| Crystal | Space group | Method | Result |
|---|---|---|---|
| Sr2IrZn | R3m | r²SCAN+rVV10 | avg. Bader vol. (Sr) 34.6 Å3; avg. Bader vol. (Ir) 38.2 Å3; avg. Bader vol. (Zn) 20.4 Å3 |
| Ag2 Br8 Na1 Os1 | P2/m | r²SCAN+rVV10 | electronic density of states N(E_F) with SO coupling 0.36 per eV per atom |
| CrNi5 | Cmmm | r2SCAN | Cr atomic magnetic moment μ(Cr) 2.40 Bohr magnetons |
| Ba3 Bi1 Fe2 O9 | P-3m1 | r²SCAN+U | net spin moment 0.00 μ_B/atom |
| Bi2 Ga1 Sc6 | P-62m | r2SCAN | ε_2 at 3 eV excluding the intraband (Drude) term 11; ε_2 at 5 eV excluding the intraband (Drude) term 8.4 |
| Ti4MoC5 | R-3m | r2SCAN | n(Ti 3d) per atom summed over filled states 2.7; centre of gravity of the occupied Ti 3d states with respect to the Fermi energy -3.57 eV; n(Mo 4d) per atom summed over filled states 4.9; n(C 2p) per atom summed over filled states 3.3; centre of gravity of the occupied C 2p states with respect to the Fermi energy -3.72 eV |
| ScV2B6 | P6/mmm | r2SCAN | atomic volume 8.5 Å³ per atom |
| Sr5 Zn4 | C2/m | r2SCAN | CIELAB lightness L* 85; a* value -1; yellowness (b*) 10; C*_ab 10 |